{"compound": "Zr₃TaC₂N₂ (112̄0) surface", "space_group": "R3̄m", "system": "6.4 Å film", "method": "DFT (r2SCAN)", "electron work function [eV]": 3.25}
{"compound": "UCoP₂ (100) surface", "space_group": "P4/nmm", "system": "3.7 Å film", "method": "PBEsol+SOC", "electron work function [eV]": 4.41}
{"compound": "NbW8", "space_group": "I4/mmm", "system": "(100) surface, 9.5 Å film", "method": "DFT-PBEsol", "electron work function [eV]": 4.43}
{"compound": "MgLaIrGe2", "system": "(100) film, about 12 Å thick, with Y for the outermost La", "method": "hybrid DFT (HSE06)", "electron work function [eV]": 3.85}
{"compound": "Ta₃Pd (100) surface", "space_group": "Cmmm", "system": "10.3 Å film", "method": "DFT-PBEsol", "electron work function [eV]": 4.13}
{"compound": "TiPtCuAl (110) surface", "space_group": "F4̄3m", "system": "10.8 Å film", "method": "DFT (LDA)", "electron work function [eV]": 4.57}
{"compound": "RhPt₂B (100) surface", "space_group": "Pmmn", "system": "5.6 Å film", "method": "DFT (r2SCAN)", "remark": "doubtful: the cells may differ in a second way, such as a distortion that only some of them made, so their differences needn't come from the stated change", "electron work function [eV]": 5.26}
{"compound": "L12 TaRh₃ (111) surface", "system": "4.4 Å film", "method": "DFT-PBEsol", "electron work function [eV]": 4.98}